wurtzite tin monocarbide, +1.5% biaxial strain in the (0001) plane, other dimensions held by PET-MAD-S 1.6 (machine-learned potential) => elastic strain energy 7.689 meV atom⁻¹, mean biaxial stress (tension positive) 4.937 GPa
Ge1 Se8 V3, two-dimensional structure, +1.2% biaxial strain in its plane by PET-OMat-S (machine-learned potential) => elastic strain energy 2.121 meV atom⁻¹, mean normal membrane stress (tension positive) 0.772 N/m
Ba1 Hf1 O6 Sn1 Sr1 (Pmmm, No. 47), +1.6% uniaxial strain along [010], other dimensions held by GGA-PBE => elastic strain energy 3.029 meV atom⁻¹, σ (uniaxial, tension positive) 4.132 GPa
Al3 Cu1 (R$\bar{3}$m, No. 166), +0.5% biaxial strain in the (11-20) plane by PET-OMat-S (machine-learned potential) => elastic strain energy 0.244 meV atom⁻¹, mean biaxial stress (tension positive) 0.556 GPa
CoPtPdZn (Pmm2), +2% biaxial strain in the (100) plane by optB88-vdW (remark: doubtful: it includes the strain energy of another functional's geometry) => elastic strain energy 11.07 meV atom⁻¹
cesium hydrogen sulfate (P21/c, monoclinic), -2.4% uniaxial strain along [100] by SevenNet-0 (machine-learned potential) => elastic strain energy 0.646 meV atom⁻¹, σ (uniaxial, tension positive) -0.531 GPa
Al1 Ga1 Li2 O4 (C2/m, No. 12), +3% biaxial strain in the (001) plane by DFT-LDA => elastic strain energy 11.32 meV atom⁻¹, mean biaxial stress (tension positive) 7.498 GPa
3C-aluminium nitride, -2% biaxial strain in the (111) plane by PET-OMAD-S (machine-learned potential) => elastic strain energy 12.47 meV atom⁻¹, mean biaxial stress (tension positive) -9.891 GPa
rock-salt lead(II) selenide, -2% biaxial strain in the (111) plane by GGA-PBEsol => elastic strain energy 5.263 meV atom⁻¹, mean biaxial stress (tension positive) -1.457 GPa
Al1 Ga5 N4 P2 (Cm, No. 8), +2% biaxial strain in the (001) plane, other dimensions held by MACE-MPA-0 (machine-learned potential) => elastic strain energy 7.381 meV atom⁻¹, mean biaxial stress (tension positive) 4.009 GPa
Al1 Ga1 In1 O6 Sc1 (R3, No. 146), +1% uniaxial strain along [0001] by CHGNet 0.3.0 (machine-learned potential) => elastic strain energy 0.508 meV atom⁻¹, σ (uniaxial, tension positive) 1.532 GPa
ordered W$_{0.75}$Mo$_{0.25}$ (P2/m, No. 10), -0.75% uniaxial strain along [100] by SevenNet-l3i5 (machine-learned potential) => elastic strain energy 0.650 meV atom⁻¹, σ (uniaxial, tension positive) -1.720 GPa
CuAu-ordered InGaSb2 (P-4m2), +2.4% uniaxial strain along [100] by GGA-PBEsol => elastic strain energy 3.218 meV atom⁻¹, σ (uniaxial, tension positive) 1.438 GPa
FeNiB2 (Pmc21), +2.25% biaxial strain in the (001) plane by PET-MAD-S 1.6 (machine-learned potential) => elastic strain energy 11.10 meV atom⁻¹, mean biaxial stress (tension positive) 9.895 GPa
Cu2 Fe1 Ge1 S4 (Fmm2, No. 42), +4.5% shear strain between [010] and [001] by SevenNet-l3i5 (machine-learned potential) => elastic strain energy 3.748 meV atom⁻¹, shear stress 1.429 GPa
Al1 As2 Ga2 Sb1 (P3m1, No. 156), +0.5% uniaxial strain along [11-20] by PET-OMat-S (machine-learned potential) => elastic strain energy 0.142 meV atom⁻¹, σ (uniaxial, tension positive) 0.390 GPa
SnSiO4 (Cmmm), +4.5% shear strain between [001] and [010] by MACE-MPA-0 (machine-learned potential) => elastic strain energy 5.469 meV atom⁻¹, shear stress 3.800 GPa
Co1 Fe2 Ni1 (I$\bar{4}$m2, No. 119), -2.4% uniaxial strain along [110] by PET-OMat-S (machine-learned potential) => elastic strain energy 5.023 meV atom⁻¹, σ (uniaxial, tension positive) -6.063 GPa
Fe1 Sb1 Se3 (R3, No. 146), +1.6% uniaxial strain along [11-20], other dimensions held by SevenNet-0 (machine-learned potential) => elastic strain energy 1.113 meV atom⁻¹, σ (uniaxial, tension positive) 1.007 GPa
TlGaTe$_2$ (thallium gallium ditelluride), two-dimensional structure, -0.75% uniaxial strain in its plane, at right angles to a shortest lattice vector by PET-OMat-S+D3(BJ) (machine-learned potential) => elastic strain energy 0.273 meV atom⁻¹, uniaxial stress as force per unit width (positive for tension) -0.313 N/m
Li1 Na1 Nb2 O6 (R3, No. 146), +3% biaxial strain in the (11-20) plane by GGA-PBEsol => elastic strain energy 7.399 meV atom⁻¹, mean biaxial stress (tension positive) 3.165 GPa
rammelsbergite (nickel diarsenide) (Pnnm, No. 58), +0.8% biaxial strain in the (001) plane by PET-MAD-S 1.6 (machine-learned potential) => elastic strain energy 1.297 meV atom⁻¹, mean biaxial stress (tension positive) 1.573 GPa
Hf2 S10 Ti2 Zr1, two-dimensional structure, +0.5% uniaxial strain in its plane, at right angles to a shortest lattice vector by SevenNet-l3i5 (machine-learned potential) => elastic strain energy 0.184 meV atom⁻¹, uniaxial stress as force per unit width (positive for tension) 0.317 N/m
Mo2 S1 Se2 Te1 (P3m1, No. 156), +1.6% biaxial strain in the (0001) plane by DFT-LDA => elastic strain energy 6.657 meV atom⁻¹, mean biaxial stress (tension positive) 3.454 GPa